Formula & Space group & Case & Method & Result \\
\hline
AuCo$_4$In$_3$ & P$\bar{6}$m2 & at p = 7.5 GPa & PBEsol & DOS within ~0.2 eV of E$_F$ 0.937 states/eV per atom; spin polarization P close to the Fermi level -61.45 %; largest local spin magnetic moment μ$_{spin}$ 1.840 Bohr magnetons \\
Ag5CuSn2 & Pm & +1% uniaxial strain along [100] & PBEsol & DOS within ~0.2 eV of E$_F$ 0.272 states/eV per atom; E$_{strained}$ − E$_{unstrained}$ 0.466 meV atom⁻¹; longitudinal stress in uniaxial tension (+) or compression (−) 0.822 GPa \\